Simulation summary

According to PBEsol+DMFT, MgTiIrPt (I-4m2) has a largest persistent d-electron local moment in the paramagnet of 0.037 Bohr magnetons, a largest instantaneous d-shell magnetic moment of 1.562 Bohr magnetons and an effective mass enhancement of 1.081. According to PBEsol+DMFT, Co$_{6}$RuFe$_{2}$La$_{3}$ (#12) has a largest persistent d-electron local moment in the paramagnet of 2.013 Bohr magnetons and a largest instantaneous d-shell magnetic moment of 2.466 Bohr magnetons. At the PBEsol+DMFT level, NiSbO$_{2}$ (#20) shows a largest persistent d-electron local moment in the paramagnet of 0.921 Bohr magnetons and a largest instantaneous d-shell magnetic moment of 1.049 Bohr magnetons. At the PBEsol+DMFT level, CdFeCs$_{2}$C$_{6}$N$_{6}$ (#225) (under 8 GPa pressure) shows a largest persistent d-electron local moment in the paramagnet of 0.031 Bohr magnetons and a largest instantaneous d-shell magnetic moment of 1.431 Bohr magnetons. At the PBEsol+DMFT level, NbP$_{2}$ (#12) (+1.2% uniaxial strain parallel to [010]) shows a largest persistent d-electron local moment in the paramagnet of 0.000 Bohr magnetons, a largest instantaneous d-shell magnetic moment of 1.696 Bohr magnetons and an effective mass enhancement of 1.045. At the PBEsol+DMFT level, AlPdZr (#74) shows a largest persistent d-electron local moment in the paramagnet of 0.024 Bohr magnetons, a largest instantaneous d-shell magnetic moment of 0.783 Bohr magnetons and an effective mass enhancement of 1.006. At the PBEsol+DMFT level, Ta$_{2}$TiC$_{2}$ (#71) shows a largest persistent d-electron local moment in the paramagnet of 0.067 Bohr magnetons, a largest instantaneous d-shell magnetic moment of 1.559 Bohr magnetons and an effective mass enhancement of 1.050. According to PBEsol+DMFT, SnNi$_{5}$ (#65) has a largest persistent d-electron local moment in the paramagnet of 0.190 Bohr magnetons, a largest instantaneous d-shell magnetic moment of 1.013 Bohr magnetons and an effective mass enhancement of 1.812. According to PBEsol+DMFT, VO (#129) has a largest persistent d-electron local moment in the paramagnet of 0.498 Bohr magnetons, a largest instantaneous d-shell magnetic moment of 1.787 Bohr magnetons and an effective mass enhancement of 1.761. According to PBEsol+DMFT, ilmenite-type NiMnO$_{3}$ (#148) (biaxial ε$_{∥}$ = -1%, (0001) plane) has a largest persistent d-electron local moment in the paramagnet of 2.921 Bohr magnetons and a largest instantaneous d-shell magnetic moment of 3.111 Bohr magnetons. According to PBEsol+DMFT, MoZrC$_{2}$ (#194) has a largest persistent d-electron local moment in the paramagnet of 0.000 Bohr magnetons, a largest instantaneous d-shell magnetic moment of 1.719 Bohr magnetons and an effective mass enhancement of 1.033. According to PBEsol+DMFT, AgTiSc (#129) has a largest persistent d-electron local moment in the paramagnet of 0.091 Bohr magnetons, a largest instantaneous d-shell magnetic moment of 1.682 Bohr magnetons and an effective mass enhancement of 1.041. According to PBEsol+DMFT, CrK$_{2}$H$_{5}$ (#123) (remark: not the ground state) has a largest persistent d-electron local moment in the paramagnet of 3.338 Bohr magnetons and a largest instantaneous d-shell magnetic moment of 3.508 Bohr magnetons. At the PBEsol+DMFT level, Ti2SSe3 (Pm) shows a largest persistent d-electron local moment in the paramagnet of 0.069 Bohr magnetons, a largest instantaneous d-shell magnetic moment of 1.463 Bohr magnetons and an effective mass enhancement of 1.099. At the PBEsol+DMFT level, AlCoPtZr (#216) (remark: not the ground state) shows a largest persistent d-electron local moment in the paramagnet of 1.405 Bohr magnetons and a largest instantaneous d-shell magnetic moment of 1.733 Bohr magnetons. At the PBEsol+DMFT level, Fe$_{3}$Mn$_{5}$N$_{2}$ (#139) shows a largest persistent d-electron local moment in the paramagnet of 3.128 Bohr magnetons and a largest instantaneous d-shell magnetic moment of 3.396 Bohr magnetons. According to PBEsol+DMFT, Pt$_{5}$Ru (#65) has a largest persistent d-electron local moment in the paramagnet of 0.459 Bohr magnetons, a largest instantaneous d-shell magnetic moment of 1.658 Bohr magnetons and an effective mass enhancement of 1.122. At the PBEsol+DMFT level, PtNi$_{3}$Sc$_{4}$Sb$_{4}$ (#215) shows a largest persistent d-electron local moment in the paramagnet of 0.032 Bohr magnetons and a largest instantaneous d-shell magnetic moment of 0.957 Bohr magnetons. According to PBEsol+DMFT, CdRh$_{2}$Pt (#65) (at the lattice parameters of PtRh$_{2}$Zn) has a largest persistent d-electron local moment in the paramagnet of 0.100 Bohr magnetons, a largest instantaneous d-shell magnetic moment of 1.185 Bohr magnetons and an effective mass enhancement of 1.155. According to PBEsol+DMFT, Ga$_{2}$Ni$_{3}$Mn (#164) ((0001) biaxial strain, ε$_{∥}$ = +1.5%, ε$_{⊥}$ = 0) has a largest persistent d-electron local moment in the paramagnet of 3.568 Bohr magnetons and a largest instantaneous d-shell magnetic moment of 3.716 Bohr magnetons. At the PBEsol+DMFT level, Co$_{3}$Fe$_{2}$Mn (#123) shows a largest persistent d-electron local moment in the paramagnet of 3.397 Bohr magnetons and a largest instantaneous d-shell magnetic moment of 3.590 Bohr magnetons. According to PBEsol+DMFT, hexagonal NbB$_{2}$ (biaxial ε$_{∥}$ = +1.6%, (10-10) plane) has a largest persistent d-electron local moment in the paramagnet of 0.042 Bohr magnetons, a largest instantaneous d-shell magnetic moment of 1.681 Bohr magnetons and an effective mass enhancement of 1.069. According to PBEsol+DMFT, ordered Mg$_{0.75}$Zn$_{0.25}$ZrRh (#107) has a largest persistent d-electron local moment in the paramagnet of 0.038 Bohr magnetons, a largest instantaneous d-shell magnetic moment of 1.132 Bohr magnetons and an effective mass enhancement of 1.032. At the PBEsol+DMFT level, LuCoIrGe2 (I-4m2, No. 119) shows a largest persistent d-electron local moment in the paramagnet of 0.147 Bohr magnetons, a largest instantaneous d-shell magnetic moment of 1.405 Bohr magnetons and an effective mass enhancement of 1.178.